DFT results

| formula | symmetry | case | method | energy of substitution [eV] |
|---|---|---|---|---|
| Pd2PtRu3Si3 | Pm | Zn_Pt center, 1 in every 4 substituted | r²SCAN | 1.05 |